{"formula": "InGaZnO4 (amorphous)", "case": "In atom (bonded to 5 O; to 6 O without the defect; 2.81 Å from the defect) at an O vacancy holding one H (charge -1; as H on metal; the missing O was bonded to 1 In, 1 Ga and 1 Zn; nearest metals In at 1.5 Å, Ga at 1.6 Å, Ga at 2.6 Å, Ga at 3.5 Å and Ga at 3.6 Å)", "xc": "r2SCAN meta-GGA", "remark": "not checked against measurements; a learned potential made the glass; the structure isn't a minimum in HSE06; metals trap two of the electrons, and in HSE06 such forms are almost never as stable as charge +1; without the cell's charged background, about 0.2 eV higher per unit of positive charge; with the core hole its sign may differ", "initial-state In 1s binding-energy shift (relative to its element's mean in the defect-free film) [eV]": 0.36, "initial-state In 1s binding-energy shift (relative to the same atom without the defect) [eV]": 0.32}